DFT results

PBE+D3(BJ) run on trigonal Sn4S5Se3 [P3m1], -1.5% biaxial strain in the (0001) plane (remark: doubtful: the gap is so narrow that the bands may be inverted) finished: me* = 0.33 m₀
PBEsol run on Li2NbBiO6 [R3], -0.5% biaxial strain in the (0001) plane finished: me* = 0.62 m₀
rVV10 run on tetragonal ZnSn3O4 [P4mm] (remark: doubtful) finished: me* = 0.73 m₀
LDA run on monoclinic InGa2AlO6 [Cm], +1% uniaxial strain along [001] finished: me* = 0.23 m₀
r2SCAN run on MgHgIn4S8 [F-43m], +4.5% biaxial strain in the (110) plane finished: me* = 0.10 m₀
rev-vdW-DF2 run on trigonal ScGe2SbS5 [P3m1] (remark: doubtful) finished: me* = 0.76 m₀
LDA run on rhombohedral CsPt2Se3 [R-3m], +2% biaxial strain in the (10-10) plane, other dimensions held (remark: doubtful) finished: me* = 0.36 m₀
rev-vdW-DF2 run on tetragonal BaSnO2 [P4mm] finished: me* = 0.42 m₀
mBJ run on Rb2NaAlF6 [Fm-3m], on the lattice of K2NaAlF6 finished: me* = 0.56 m₀
PBEsol run on beta-Mg3As2 [P-3m1], -1% biaxial strain in the (10-10) plane (remark: doubtful: the k-points may have missed a band edge, or a crossing of bands) finished: me* = 0.31 m₀
PBE run on Hf2GeSiO8 [Cmm2], +1.8% shear strain between [001] and [100] finished: me* = 0.66 m₀
PBE run on GaIn2BN4 [Pm] finished: me* = 0.15 m₀